At the DFT-LDA level, the (0001) surface of Sn₂V [P6₂22] (12.1 Å film) shows a magnetization M of 0.23 Bohr magnetons per atom.
At the r2SCAN meta-GGA level, BeS₃Te₂Zn₄ [R3m] shows a lattice constant a of 3.959 Å and a c-axis lattice parameter of 48.68 Å.
At the r2SCAN-L level, BiPt₂Sn [P6̄m2] (remark: doubtful: it includes the strain energy of another functional's geometry) shows an E_form of -0.38 eV atom⁻¹.
According to GGA-PBEsol, the (100) surface of B₂Fe₂Gd [I4/mmm] (7.2 Å film) has a magnetization M of 1.92 Bohr magnetons per atom.
At the PBEsol+DMFT level, MnFeAs [F-43m] shows a computed VBM–CBM gap of 0.00 eV.
At the r2SCAN meta-GGA level, Pd2Te3 [R-3] shows a D(E) averaged from about 0.2 eV below to about 0.2 eV above EF of 0.557 states/eV per atom.
At the PET-MAD-S 1.6+D3(BJ) (machine-learned potential) level, In2AlGaSSe3 [Pm] shows a volume of 26.0 Å³/atom.
At the OFR2 level, a neutral Rh-on-Yb antisite defect (Rh_Yb) in C15 Rh₂Yb (24-atom cell, Yb-rich) (remark: doubtful: it includes the strain energy of another functional's geometry) shows an E_f of 4.46 eV.
At the GGA-PBEsol level, the (112̄0) surface of As₂HgK₂Na₂ [R3̄m] (5.3 Å film) shows a computed Eg (direct) of 0.862 eV.
At the r2SCAN meta-GGA level, CaO₄Pt₂ [P4₂/mmc] shows a lattice constant a of 5.706 Å and a c-axis lattice parameter of 5.670 Å.
At the r2SCAN+SOC level, a neutral Cu vacancy (site 2 of 3) in Ca2YCu9 [C2/m] (36-atom cell) shows a D(E) averaged from about 0.4 eV below to about 0.4 eV above EF of 0.503 states/eV per atom.
According to r2SCAN+rVV10+SOC, the (112̄0) surface of AgAlZr [P6̄m2] (9.0 Å film) has a computed VBM–CBM gap of 0.00 eV.
According to HSE06 hybrid DFT, Zn substituting for Al in CaCuAl [P31m] (1 in 9) has a D(E) averaged from about 0.4 eV below to about 0.4 eV above EF of 0.383 states/eV per atom.
At the r2SCAN meta-GGA level, a neutral Pd-on-Ca antisite in Ca2RhPdN [P4/mmm] (40-atom cell) shows a largest displacement of a host atom of 0.301 Å.
At the HISS level, the (010) surface of AlIn₄P₂Sb₃ [Cm] (6.5 Å film) shows a computed Eg (direct) of 1.206 eV.
At the BEEF-vdW level, L10 RhV shows a D(E) averaged from about 0.2 eV below to about 0.2 eV above EF of 1.102 states/eV per atom and an average electron speed at the Fermi level of 4.378 10⁵ m/s.
At the r2SCAN+rVV10 level, the (001) surface of Co₃Fe₂Ni₄ [C2/m] (10.5 Å film) shows an E_vac − EF of 4.73 eV.
According to vdW-DF3-opt1, Ge on the Pt site (Ge_Pt) (next to 3 Pt and 3 Te) in Pt₂Te₃ [C2/m] (1 in 12) (remark: doubtful: it includes the strain energy of another functional's geometry) has a substitution energy E_sub of 1.08 eV.
At the GGA-PBEsol level, Ca substituting for Cd in chalcopyrite CdSnP2 [I-42d] (1 in 8) shows a substitution energy E_sub of -1.06 eV.
According to r2SCAN+SOC, HfS₄Sr₂ [Pbam] has a mh* (harmonic average over directions) of 0.638 m_e.
According to vdW-DF2, CuV₅ [P2/m] has a volume of 13.9 Å³/atom.
According to DFT-LDA, the (112̄0) surface of Au₂MgYZn₂ [P3̄m1] (8.9 Å film) has a D(E) averaged from about 0.2 eV below to about 0.2 eV above EF of 0.511 states/eV per atom.
According to HISS, a neutral vacancy on the O sublattice (v_O) (site 3 of 8) in HfO₈Ti₂V [Cm] (36-atom cell) has a computed largest eigenvalue gap in the neighborhood of the Fermi level of 3.128 eV, a computed E_LUMO − E_HOMO of 3.128 eV, a total magnetization of the cell of 5 Bohr magnetons and a maximum local spin moment of 1.551 Bohr magnetons.
At the HSE06 hybrid DFT level, Ir substituting for W in WAlO4 [C2/m] (1 in 6) shows a lattice constant a of 9.094 Å, a b of 5.708 Å, a c-axis lattice parameter of 4.553 Å, an average of the 6 shortest interatomic distances from the doping site of 1.989 Å and a per-atom volume change ΔV/V0 of -0.009 %.